DFT results

Formula & System & Functional & Remark & Reaction energy of the ligand's uptake [eV] \\
\hline
α-AlF$_3$(01-12), 5c site & reaction Al(CF3COO)2* + F* + CF3COOH(g) → Al(CF3COO)3* + HF(g) at a top Al atom (originally bonded to 5 F), 1.92 nm² supercell & ωB97M-V//r2SCAN+rVV10 & not checked against measurements; a state may be metastable & 0.95 \\
BaF$_2$ (111) & reaction Ba(HCOO)* + F* + HCOOH(g) → Ba(HCOO)2* + HF(g) at a top Ba atom (originally bonded to 7 F), 1.48 nm² supercell & HSE06-D3(BJ)//r2SCAN+rVV10 & not checked against measurements & 0.09 \\
NiF2(110) & reaction Ni(NMe2)* + F* + Ga(NMe2)3(g) → Ni(NMe2)2* + GaF(NMe2)2(g) at a top Ni atom (originally bonded to 5 F), 1.20 nm² cell & rev-vdW-DF2//r2SCAN+rVV10 & not checked against measurements; its electronic state is in doubt & 0.25 \\
SnF$_4$ (001) & reaction SnBr2* + F* + SiBr4(g) → SnBr3* + SiFBr3(g) at a top Sn atom (originally bonded to 6 F), 1.65 nm² supercell & ωB97M-V//r2SCAN+rVV10 & not checked against measurements; a state may be metastable & -0.14 \\
MgF2(110) & reaction Mg* + en(g) → Mg(en)* (en = ethylenediamine) at a top Mg atom (originally bonded to 5 F), 1.58 nm² cell & rev-vdW-DF2//r2SCAN+rVV10 & not checked against measurements & -2.42 \\
a-ZrF$_4$ & reaction Zr(NMe2)* + F* + Ga(NMe2)3(g) → Zr(NMe2)2* + GaF(NMe2)2(g) at a top Zr atom (originally bonded to 6 F), 1.39 nm² supercell & rev-vdW-DF2//r2SCAN+rVV10 & not checked against measurements; a state may be metastable; one site of one small amorphous model & 0.45 \\
fluorinated anatase TiO2(101), with 10.3 F per nm² & reaction Ti* + NH3(g) → Ti(NH3)* at a top Ti atom (originally bonded to 4 O and 2 F), 1.16 nm² cell & ωB97M-V//r2SCAN+rVV10 & not checked against measurements & -0.70 \\
bare m-HfO$_2$(-111) surface & reaction Hf(dmae)2* + Hdmae(g) → Hf(dmae)3* + H* (on O) (dmae = 2-dimethylaminoethoxide) at a top Hf atom (originally bonded to 6 O), 1.31 nm² supercell & rev-vdW-DF2//r2SCAN+rVV10 & not checked against measurements; a state may be metastable; crowded by its periodic images & -0.81 \\
ZrF$_4$(-111) in the β phase & reaction ZrH2* + F* + SiH4(g) → ZrH3* + SiH3F(g) at a top Zr atom (originally bonded to 6 F), 1.80 nm² supercell & rev-vdW-DF2//r2SCAN+rVV10 & not checked against measurements & 0.83 \\
fivefold site of FeF$_3$(01-12) & reaction Fe* + F* + SiCl4(g) → FeCl* + SiFCl3(g) at a top Fe atom (originally bonded to 5 F), 1.33 nm² supercell & RPBE//r2SCAN+rVV10 & not checked against measurements; a state may be metastable & -0.23 \\
bare CoO(100) & reaction CoCl2(py)* + pyridine(g) → CoCl2(py)2* (py = pyridine) at a top Co atom (originally bonded to 5 O), 1.42 nm² cell & rev-vdW-DF2//r2SCAN+rVV10 & not checked against measurements; a state may be metastable; its electronic state is in doubt & -0.51 \\
a-HfOF$_2$ & reaction HfH* + F* + H2(g) → HfH2* + HF(g) at a top Hf atom (originally bonded to 6 F), 1.39 nm² supercell & rev-vdW-DF2//r2SCAN+rVV10 & not checked against measurements; one site of one small amorphous model & 1.98 \\